Simulation summary

ordered In0.2Ga0.6Al0.2Sb (R3m, no. 160) by HISS => mean atomic volume 30 Å3/atom
Ta3PdZn2 (P4/mmm, no. 123) by r²SCAN => electronic DOS in a window of about ±0.2 eV centered on the Fermi energy 0.523 states/eV per atom
CaMgAu2Sn (I-4m2, no. 119) by HISS (remark: without LO-TO splitting) => highest Γ-point phonon frequency 237 cm⁻¹
CaBiO3 (R3, no. 146), external pressure of 5 GPa by r2SCAN+D3(BJ)-ATM => mean atomic volume 14 Å3/atom